Simulation summary

Calculations on CaS4Y2 in No. 63 with r²SCAN + SOC yield a valence spin splitting of 0.00 meV, a valence spin splitting coefficient α of 0.00 eV Å, a conduction spin splitting of 0.00 meV and a conduction spin splitting coefficient α of 0.00 eV Å. With r²SCAN + SOC, we obtain for CuHfInSTe2 in No. 63 a valence spin splitting of 0.00 meV, a valence spin splitting coefficient α of 0.00 eV Å, a conduction spin splitting of 0.00 meV and a conduction spin splitting coefficient α of 0.00 eV Å. With r²SCAN + SOC, we obtain for Cl2F3HRb6 in No. 12 a valence spin splitting of 0.00 meV, a valence spin splitting coefficient α of 0.00 eV Å, a conduction spin splitting of 0.00 meV and a conduction spin splitting coefficient α of 0.00 eV Å. Calculations on F7PSn in No. 1 with r²SCAN + SOC yield a valence spin splitting of 0.00 meV, a conduction spin splitting of 0.00 meV and a conduction spin splitting coefficient α of 0.07 eV Å. Calculations on germanium oxide in No. 15 with r²SCAN + SOC yield a valence spin splitting of 0.00 meV, a valence spin splitting coefficient α of 0.00 eV Å, a conduction spin splitting of 0.00 meV and a conduction spin splitting coefficient α of 0.00 eV Å. With r²SCAN + SOC, we obtain for Cl8H2RbTa in No. 2 a valence spin splitting of 0.00 meV, a valence spin splitting coefficient α of 0.00 eV Å, a conduction spin splitting of 0.00 meV and a conduction spin splitting coefficient α of 0.00 eV Å. Calculations on BBeNaO3 in No. 2 with r²SCAN + SOC yield a valence spin splitting of 0.00 meV, a valence spin splitting coefficient α of 0.00 eV Å, a conduction spin splitting of 0.00 meV and a conduction spin splitting coefficient α of 0.00 eV Å. With r²SCAN + SOC, we obtain for RbNb3O8 in Pmmn a valence spin splitting of 0.00 meV, a valence spin splitting coefficient α of 0.00 eV Å, a conduction spin splitting of 0.00 meV and a conduction spin splitting coefficient α of 0.00 eV Å. Calculations on RbLiAgBr3 in P21/m with r²SCAN + SOC yield a valence spin splitting of 0.00 meV, a valence spin splitting coefficient α of 0.00 eV Å, a conduction spin splitting of 0.00 meV and a conduction spin splitting coefficient α of 0.00 eV Å. With r²SCAN + SOC, we obtain for C10H4N2S2 in No. 2 a valence spin splitting of 0.00 meV, a valence spin splitting coefficient α of 0.00 eV Å, a conduction spin splitting of 0.00 meV and a conduction spin splitting coefficient α of 0.00 eV Å. Calculations on AcBrLa2O4 in No. 123 with r²SCAN + SOC yield a valence spin splitting of 0.00 meV, a valence spin splitting coefficient α of 0.00 eV Å, a conduction spin splitting of 0.00 meV and a conduction spin splitting coefficient α of 0.00 eV Å. With r²SCAN + SOC, we obtain for InS3Si in No. 162 a valence spin splitting of 0.00 meV, a valence spin splitting coefficient α of 0.00 eV Å, a conduction spin splitting of 0.00 meV and a conduction spin splitting coefficient α of 0.00 eV Å. With r²SCAN + SOC, we obtain for Ba3SrRe2N6 in P-3m1 a valence spin splitting of 0.00 meV, a valence spin splitting coefficient α of 0.00 eV Å, a conduction spin splitting of 0.00 meV and a conduction spin splitting coefficient α of 0.00 eV Å. With r²SCAN + SOC, we obtain for AgCl4NaPb in No. 74 a valence spin splitting of 0.00 meV, a valence spin splitting coefficient α of 0.00 eV Å, a conduction spin splitting of 0.00 meV and a conduction spin splitting coefficient α of 0.00 eV Å. Calculations on Ba3I2Se4 in No. 15 with r²SCAN + SOC yield a valence spin splitting of 0.00 meV, a valence spin splitting coefficient α of 0.00 eV Å, a conduction spin splitting of 0.00 meV and a conduction spin splitting coefficient α of 0.00 eV Å. Calculations on Rb2PdBr2Cl2 in Pmm2 with r²SCAN + SOC yield a valence spin splitting of 13 meV, a valence spin splitting coefficient α of 0.09 eV Å and a conduction spin splitting of 0.00 meV. With r²SCAN + SOC, we obtain for GeMgO8P2 in No. 12 a valence spin splitting of 0.00 meV, a valence spin splitting coefficient α of 0.00 eV Å, a conduction spin splitting of 0.00 meV and a conduction spin splitting coefficient α of 0.00 eV Å. Calculations on AuClO2 in No. 15 with r²SCAN + SOC yield a valence spin splitting of 0.00 meV, a valence spin splitting coefficient α of 0.00 eV Å, a conduction spin splitting of 0.00 meV and a conduction spin splitting coefficient α of 0.00 eV Å. With r²SCAN + SOC, we obtain for FO3PZn in No. 2 a valence spin splitting of 0.00 meV, a valence spin splitting coefficient α of 0.00 eV Å, a conduction spin splitting of 0.00 meV and a conduction spin splitting coefficient α of 0.00 eV Å. Calculations on C6H6N2O4S in No. 4 with r²SCAN + SOC yield a valence spin splitting of 0.00 meV and a conduction spin splitting of 0.00 meV. Calculations on BrI2InSr in No. 63 with r²SCAN + SOC yield a valence spin splitting of 0.00 meV, a valence spin splitting coefficient α of 0.00 eV Å, a conduction spin splitting of 0.00 meV and a conduction spin splitting coefficient α of 0.00 eV Å. With r²SCAN + SOC, we obtain for CaZrSi6O15·2H2O in C2/m a valence spin splitting of 0.00 meV, a valence spin splitting coefficient α of 0.00 eV Å, a conduction spin splitting of 0.00 meV and a conduction spin splitting coefficient α of 0.00 eV Å. With r²SCAN + SOC, we obtain for BaLi2S4Ti in No. 121 a valence spin splitting of 0.00 meV and a conduction spin splitting of 0.00 meV. Calculations on C8H11Cl2CuN2 in No. 2 with r²SCAN + SOC yield a valence spin splitting of 0.00 meV, a valence spin splitting coefficient α of 0.00 eV Å, a conduction spin splitting of 0.00 meV and a conduction spin splitting coefficient α of 0.00 eV Å.